Computed values

PBEsol ΔSCF on r2SCAN+rVV10 geometries gives an N atom (in C10H23MoN3; bonded to 2 C and Mo) of the adsorbed product of the step O-Mo(NtBu)2(NMe2)* + O → O-Mo(NtBu)2(NMeCH2)* + OH (earlier: Mo(NtBu)2(NMe2)2 binds at O-H and loses NMe2 as HNMe2) on SiO<sub>2</sub>(101) (α-cristobalite, single SiOH: 4.9 nm⁻²) (coverage 0.61 × 10¹⁴ cm⁻²) (remark: its lab check passed, but had no case like this; the product may have lower forms) a binding energy E<sub>b</sub> of the nitrogen 1s level with respect to the vacuum level of the surface without adsorbates (calibrated to one measured line) of 405.21 eV.
r2SCAN gives a Ga atom (with a share of the trapped electrons; neighbours O at 1.88, 1.93 and 1.96 Å; nearest metal Zn at 2.66 Å; 1.68 Å from the defect) at an O vacancy (charge 0; the missing O was bonded to 1 Ga and 2 Zn; nearest metals Zn at 1.5 Å, Ga at 1.7 Å, Zn at 1.9 Å, Zn at 3.2 Å and Zn at 3.5 Å) in InGaZnO<sub>4</sub> quenched into the amorphous state at 3 K ps⁻¹ (remark: a learned potential made the glass) a defect-induced increase in the s-electron population of the atom's sphere of 0.10.